Computed values

1. ordered AgIn0.5Al0.5O2 [P-1], C2/m ordering: SevenNet-l3i5 (machine-learned potential) volume 13.4 Å³ per atom
2. LuLaO3 [P3m1], (0001) in-plane biaxial strain of +2%: MACE-MPA-0+D3(BJ) (machine-learned potential) volume 14.5 Å³ per atom